HSE06 on r2SCAN geometries gives an O atom (bonded to 2 In, 1 Ga and 1 Zn; 3.98 Å from the defect) at interstitial H (charge -1; as H on metal; nearest metals In at 1.8 Å, In at 1.8 Å, Ga at 2.7 Å, Ga at 3.1 Å and In at 3.2 Å) in InGaZnO₄ with an amorphous structure (remark: such values missed their lab check; a learned potential made the glass; usually not the lowest form at this charge) an oxygen-17 quadrupolar coupling C_Q of 2.48 MHz.